Simulation summary

HSE06 gives VCa2O3 (Immm, #71) a unit-cell edge length a of 3.267 angstrom, a b lattice parameter of 4.635 angstrom, a cell parameter along the c axis of 9.767 angstrom, a crystal density of 4.021 g/cm3, a mean nearest-neighbour (NN) spacing of 2.259 angstrom and a shortest O–neighbor distance in the first coordination shell of 2.219 angstrom.
r²SCAN gives Ba2SrO3 (Cmcm) (at 6 GPa) a unit-cell edge length a of 10.97 angstrom, a b lattice parameter of 6.237 angstrom, a cell parameter along the c axis of 6.341 angstrom, a crystal density of 6.284 g/cm3, a mean nearest-neighbour (NN) spacing of 2.574 angstrom and a shortest O–neighbor distance in the first coordination shell of 2.528 angstrom.
r2SCAN+rVV10 gives TeSe2 (R-3m, #166) a unit-cell edge length a of 3.937 angstrom, a cell parameter along the c axis of 18.79 angstrom, a crystal density of 5.639 g/cm3, a mean nearest-neighbour (NN) spacing of 2.817 angstrom and an average bond length from Te to its 6 closest atoms of 2.817 angstrom.
r²SCAN predicts that NaLiS (F-43m) has a unit-cell edge length a of 6.155 angstrom, a crystal density of 1.766 g/cm3 and a mean nearest-neighbour (NN) spacing of 2.665 angstrom.